First-principles data

Calculations on Pd_Si in beta-Si3N4 (spin state with total moment 1 μB for defect charge -3 and 0 μB for defect charge -4) with DD-r²SCAN (remark: an unsure charge correction; such values missed their lab check) yield a vertical emission energy if radiative (electron capture at charge -3) of 0.20 eV, a vertical photoionization energy (electron release from charge -4) of 3.01 eV, a vertical emission energy if radiative (hole capture at charge -4) of 3.95 eV and a vertical photoionization energy (hole release from charge -3) of 6.75 eV.
With HSE06, we obtain for Ag on Si's site in 4H-SiC (space group P63mc) (on the hexagonal site of Si, net spin 1 μB at charge -2 and 0 μB at charge -3, in a metastable form at charge -3) (remark: such energies were too low in their lab check) a vertical emission energy if radiative (electron capture at charge -2) of 0.35 eV, a vertical photoionization energy (electron release from charge -3) of 0.88 eV, a vertical emission energy if radiative (hole capture at charge -3) of 2.26 eV and a vertical photoionization energy (hole release from charge -2) of 2.79 eV.
With HSE06, we obtain for the Hf_Si–V_O center in α-quartz SiO2 (N↑ − N↓ equivalent to 0 μB at q = +2 and 1 μB at q = +1, higher-lying local minimum at q = +1) (remark: it has rearranged away from the named sites; one charge is never the lowest (negative U); an unsure charge correction; such energies were too low in their lab check) a vertical emission energy if radiative (electron capture at charge +2) of 1.05 eV, a vertical photoionization energy (electron release from charge +1) of 4.59 eV, a vertical emission energy if radiative (hole capture at charge +1) of 3.24 eV and a vertical photoionization energy (hole release from charge +2) of 6.77 eV.
Calculations on N_O in monoclinic HfO2 (O site with 3 Hf ligands, mean bond length 2.08 Å, net spin moment 1 μB when the charge is 0 and 0 μB when it is -1, metastable geometry at charge -1) with r²SCAN (remark: one charge is never the lowest (negative U); the host also self-traps holes; such energies were too low in their lab check) yield a vertical emission energy if radiative (hole capture at charge -1) of 0.39 eV and a vertical photoionization energy (hole release from charge 0) of 2.51 eV.
Calculations on In on Si's site next to a vacancy of Si in diamond cubic Si (space group Fd-3m) (net spin 0 μB at charge +1 and 1 μB at charge 0) with DD-r²SCAN (remark: it has rearranged away from the named sites; such values missed their lab check) yield a vertical emission energy if radiative (electron capture at charge +1) of 0.77 eV, a vertical photoionization energy (electron release from charge 0) of 0.84 eV, a vertical emission energy if radiative (hole capture at charge 0) of 0.31 eV and a vertical photoionization energy (hole release from charge +1) of 0.38 eV.
Calculations on Os_Zr in monoclinic ZrO2 (spin state with total moment 1 μB for defect charge -1 and 0 μB for defect charge -2) with HSE06 (remark: the host also self-traps holes; such energies were too low in their lab check) yield a vertical emission energy if radiative (hole capture at charge -2) of 3.29 eV.
Calculations on Co_Al in zinc-blende AlAs (spin state with total moment 2 μB for defect charge 0 and 3 μB for defect charge -1) with HSE06 (remark: such energies were too low in their lab check) yield a vertical emission energy if radiative (electron capture at charge 0) of 1.72 eV and a vertical photoionization energy (hole release from charge 0) of 0.37 eV.
With HISS, we obtain for the Be_Al–V_Al center in wurtzite AlN (N↑ − N↓ equivalent to 1 μB at q = +1 and 0 μB at q = 0, higher-lying local minimum at q = +1) (remark: the same atoms are lower as another defect; may be a broken-symmetry spin state; the spin is unsure; such values missed their lab check) a vertical emission energy if radiative (electron capture at charge +1) of 4.32 eV and a vertical photoionization energy (hole release from charge +1) of 2.30 eV.